First-principles data

substitutional Re on the Mo site of freestanding single-layer Janus MoSSe (2H phase); HSE06 hybrid DFT (remark: such sites, shapes and spins missed their lab check); total spin moment, charge state +1 0.0 Bohr magnetons; separation between the Re atom and its closest neighbour, S, for q = +1 2.37 Å; q_Bader(Re), charge state +1 0.86 e; total spin moment, charge state 0 1 Bohr magnetons; separation between the Re atom and its closest neighbour, S, for q = 0 2.35 Å; q_Bader(Re), charge state 0 0.89 e
dissociation of adsorbed cyclo[CCCH2CHCHCCHCH] into cyclo[CCCHCHCCHCHCH]* and H* on Rh(111); RPBE//rev-vdW-DF2; E_TS − E_IS, with the adsorbed reactant as initial state 0.75 eV
splitting of Al(CH2CHCH2)(C2H5)2* into Al(CH2CHCH2)(C2H5)* + C2H5* on the mixed aluminum/iridium-terminated IrAl(110) surface; optB88-vdW//rev-vdW-DF2 (remark: this method puts whole depositions too far uphill); reaction energy relative to isolated adsorbed species, without coadsorbate interactions -0.30 eV
wurtzite BeO, hydrogen interstitial; G₀W₀@r2SCAN + r2SCAN relaxation energies (remark: the host's gap may be too narrow; not converged with the cell's size; not checked against measurements); transition level ε(+1/-1) measured from the VBM 6.42 eV
SiO2/Si(001) stack (structure 2), regular Si-Si bond with added Cl (charge +1; 1.5 Å into the Si from the interface; nearest its centre are Si at 0.9 Å, Cl at 2.0 Å and Si at 2.0 Å) in a stack; PBEsol on HSE06 geometries (remark: atoms' shifts narrowly missed their lab check; one small model of the interface; the named bond stays whole, and another breaks); defect-induced Si 2p BE shift in the initial-state approximation (one atom, 5.5 Å from the defect center) 0.27 eV
gaseous Ru(allyl)Cl(CO)3, name: (allyl)tricarbonylchlororuthenium; ωB97X-D3(BJ); minimum Ru–C distance between central atom and ligand 1.883 Å; maximum centre-to-ligand Ru–C distance 2.224 Å; distance between Ru and Cl 2.422 Å; smallest angle between two Ru–C bonds at the same Ru atom 94 °; largest angle subtended at Ru by two C atoms 99 °; smallest C–Ru–Cl bond angle 84 °
gaseous Mn(CO)4; PBE0-D3(BJ) (remark: a ground state's spin is unsure); R(Mn-C), central atom-ligand 1.845 Å; IAO partial charge of the central Mn atom 0.38 e; central-atom Mn charge from Bader charge analysis 0.91 e
bare Ir(111), Mg atom (bonded to 4 C, and to 3 Ir of the surface) of intact adsorbed MgCp2, coverage 0.98 per nm²; r2SCAN ΔSCF on r2SCAN+rVV10 geometries (remark: not checked against measurements; partly dissociated, with a bond stretched by over 18%); core-level Mg 2p3/2 binding-energy shift (relative to Mg bonded to 10 C in gaseous MgCp2, after adding the adsorbate-free surface's work function) -0.68 eV; initial-state part of the Mg 2p3/2 shift (relative to Mg bonded to 10 C in gaseous MgCp2, after adding the adsorbate-free surface's work function) 1.88 eV; final-state (screening) part of the Mg 2p3/2 shift (relative to Mg bonded to 10 C in gaseous MgCp2, after adding the adsorbate-free surface's work function) -2.56 eV
bare Co(0001), surface Co atom (bonded to 9 Co, and to F of the adsorbate; 0.2 Å above the adsorbate-free surface's top heavy atom; one of 6 alike) beside reacted MoF6 (split into F5Mo (on Co) and F (on Co)), coverage 1.19 per nm²; RPBE ΔSCF on r2SCAN+rVV10 geometries (remark: its lab check passed, but had no case like this; its calibration, in a metal, may not carry over; other products may be lower; about the mean of a spin-split line); cobalt 2p3/2 electron binding energy below the Fermi level after calibration against a single experimental peak 778.06 eV
the gas-phase ion-pair formation e⁻ + [AlMe2Cl]2 → AlMe2Cl⁺ + AlMe2Cl⁻ + e⁻; r2SCAN-D4//ωB97X-D3(BJ) (remark: not checked against measurements); thermochemical onset at 0 K 10.12 eV
amorphous SiO2 surface with an OH density of 4.1 nm⁻², MoO2Br2 adsorbed on a full inhibitor layer of (dimethylamino)trimethylsilane (bound by SiMe3(NMe2) + H* → SiC3H9* + C2H7N; 2.8 per nm²), less one molecule per cell,, 1.45 nm² periodic slab model; HSE06-D3(BJ)//r2SCAN+rVV10 (remark: not checked against measurements; one patch of a glass that a learned potential made; the slab has a lower form); molecular adsorption energy (negative if bound) -0.72 eV
aqueous etch step in which HF cleaves the Si-O bond of Si(OH)2-O in the ring cluster Si(OH)2O(SiH2O)2 used to model strained SiO2, associative pathway, 3 additional explicit waters, etchant concentration 1 mol/L; ωB97M-V/SMD//B3LYP-D4 (remark: this method missed its lab check; the change with temperature is unreliable); maximum Gibbs energy rise from the reactants or any minimum to a later transition state at 80 °C 63.4 kJ mol⁻¹; log10(k_Eyring/s⁻¹) per bond at 80 °C with 1 mol/L etchant 3.5
amorphous InGaZnO4 of low density (5.24 g/cm³), metal atom (of those within 4 Å) whose 1s level changes most at an O vacancy (charge +2); HSE06 ΔSCF on r2SCAN geometries (remark: not checked against measurements; a learned potential made the glass; some sites aren't minima in HSE06; most sites include a lasting rearrangement of the glass); 1-standard-deviation spread of the Zn 2p XPS chemical shift over the 20 sites at which that atom is zinc 0.55 eV
CH3CH2CH2CH3 adsorbed on the Al-terminated RuAl(100) surface; rev-vdW-DF2; d_max(C-C) within the adsorbate 1.53 Å
single Bi atom on freestanding monolayer 1H-MoSe2 with a V_Mo defect; RPBE on r2SCAN+rVV10 geometries (remark: not checked against measurements; assumes that the spin changes freely; leaving the opening costs more); energy barrier for passing through the monolayer from its lowest-energy site 2.14 eV
Mo3Al [Pm-3n], titanium atom occupying a molybdenum lattice site; RPBE (remark: not checked against measurements); ΔE_f relative to the most stable Ti site (Mo-rich limit set by E_f = 0 for a native defect) 0.59 eV; ΔE_f relative to the most stable Ti site (Al-rich limit set by E_f = 0 for a native defect) 0.00 eV; formation energy relative to the most stable Ti site, at the midpoint of the chemical potential range 0.00 eV